ZrRuAl2 (P4/mmm); r2SCAN meta-GGA; reflectance (λ = 450 nm) 42 %; reflectance (λ = 550 nm) 37 %; reflectance (λ = 633 nm) 39 %; reflectance (λ = 650 nm) 41 %
LaPd6Au (#123); r2SCAN meta-GGA; reflectance (λ = 450 nm) 55 %; reflectance (λ = 550 nm) 47 %; reflectance (λ = 633 nm) 48 %; reflectance (λ = 650 nm) 49 %